r2SCAN with hybrid band edges run on a-Si0.9Hf0.1O2 deposited on Ge (remark: a learned potential made the glass; this method failed its lab check) finished: electron injection barrier = 4.403 eV, hole injection barrier = 4.111 eV
r2SCAN with hybrid band edges run on a-Be0.8Ta0.2O1.3 deposited on GaN (remark: a learned potential made the glass; this method failed a lab check: barrier for electrons) finished: electron injection barrier = 2.295 eV